Computed values

| Crystal | Symmetry | Method | Result | lab value |
|---|---|---|---|---|
| ilmenite FeTiO3 | R-3 | r2SCAN+rVV10 | maximum atomic magnetic moment μ_max 3.50 μB; μ_0M_s 0.92 T; magnetic energy difference ΔE = E_other − EFM (lowest-energy other order) 25 meV per magnetic atom | ordered moment 4 μB (ilmenite, for Fe) |
| Ni2Li5N3 | #12 | DFT-r2SCAN | magnetic moment 0.0 μ_B/atom | - |
| S3Cl | #12 | r2SCAN+D3 | density 2.08 g/cm³ | - |
| monoclinic sodium yttrium chloride | #14 | r2SCAN+rVV10 | density 2.53 g/cm³; decomposition energy (negative if stable) 5 meV atom⁻¹; energy of cohesion 3.93 eV/atom | - |